Calculated properties

[r²SCAN molecular dynamics] BN, recoil event initiated on the boron sublattice, hexagonal BN structure, bonded to 3 N, 192-atom cell at 0 K, at r2SCAN+rVV10's lattice, kicked along [-0.54 -0.46 1 0.4], 43° from pointing at a bonded neighbour, on a line that passes 0.8 Å from the B atom 5.0 Å ahead, one trajectory after a recoil of 32.6 eV: final N_int + N_off-site + N_antisite = 3, like-atom replacement count = 0.00, final displacement of the primary knock-on atom = 4.0 Å